{"compound": "(0001) BaMn₃As₃ surface", "space_group": "P6₃/m, No. 176", "system": "d_slab = 10.2 Å", "method": "optB88-vdW", "remark": "doubtful: it includes the strain energy of another functional's geometry", "surface energy [J/m2]": 1.1}
{"compound": "Zr4MnRh3", "space_group": "P4/mmm", "system": "(110) surface, 9.1 Å film", "method": "MACE-MPA-0 (machine-learned potential)", "surface energy [J/m2]": 1.5}